First-principles data

With r2SCAN, we obtain for La_{Hf}-H_{i} in monoclinic hafnium(IV) oxide (space group P21/c, #14) (charge +1, C1 symmetry, local vibrational mode: the highest of 2, mainly a stretch of O-H) a mode kinetic energy fraction on the defect H of 0.94 and a squared amplitude of the normalised mass-weighted eigenvector on one O atom at a distance of 0.98 Å from the defect H of 0.06.

With r2SCAN, we obtain for P_{N}-Be_{i} in hexagonal gallium mononitride (charge +2, Cs symmetry, local vibrational mode: the 2nd highest of 6) (remark: may lie within the host's longitudinal optical band) a mode kinetic energy fraction on the defect Be of 0.49, a fraction of the mode's kinetic energy on an N atom 1.70 Å from the defect's Be (larger fraction of 2 such atoms) of 0.12, a kinetic energy distribution (KED) fraction for the more weakly contributing of 2 N atoms located 1.70 Å from the defect Be of 0.07 and a vibration angle of the defect's Be atom with respect to the c-axis of 89 deg.

With r2SCAN, we obtain for C_{S}-C_{S} in 2H-moly disulfide (2H polytype, at the measured lattice, charge -1, D3h symmetry, local vibrational mode: the 4th highest of 5, shared by the defect's C and C) (remark: may lie within the host's longitudinal optical band) a modal KE fraction on the other defect C of 0.29, a kinetic energy distribution (KED) fraction for one of the two C atoms in the defect of 0.29, a kinetic energy fraction of the mode localised on the largest contributor of the 3 Mo neighbours at 2.03 Å from the defect C of 0.06, a squared amplitude of the normalized mass-weighted eigenvector on a Mo atom 2.03 Å from the defect C, 2nd largest of 3 such values of 0.06, a fraction of the mode's kinetic energy on a Mo atom 2.03 Å from the defect's C atom (3rd largest fraction among 3 such atoms) of 0.06 and a polar angle θ of the displacement relative to c (other C of the two in the defect) of 1 deg.

With r2SCAN, we obtain for Sc_{Si}-O_{i} in 4H-carborundum (space group P63mc, #186) (4H polytype, charge -1, Cs symmetry, local vibrational mode: the 3rd highest of 3, in a phonon gap) a kinetic energy distribution (KED) fraction for one carbon atom 1.41 Å from the defect's oxygen of 0.28, a modal KE fraction (nearby Si, higher value of 2) of 0.14, a modal KE fraction (nearby Si, lower value of 2) of 0.13, a mode kinetic energy fraction on the defect O of 0.13, a kinetic energy distribution (KED) fraction for one silicon atom 1.61 Å from the defect's oxygen of 0.05 and a kinetic energy distribution (KED) fraction for one scandium atom 1.99 Å from the defect's oxygen of 0.04.

Calculations on O_{P}-P_{In} in zinc-blende indium monophosphide (space group F-43m, #216) (charge +3, C3v symmetry, local vibrational mode: the 4th highest of 5 found about its light atoms, mostly of atoms other than the defect's O and P, in a phonon gap) with r2SCAN yield a weight in the mode's kinetic energy distribution (KED) of a single P at 2.28 Å from the defect P, highest of 3 such atoms of 0.32, a 2nd largest fractional contribution to the kinetic energy of the mode among the 3 phosphorus atoms 2.28 Å from the defect's phosphorus atom of 0.27 and a weight in the mode's kinetic energy distribution (KED) of a single P at 2.28 Å from the defect P, 3rd highest of 3 such atoms of 0.26.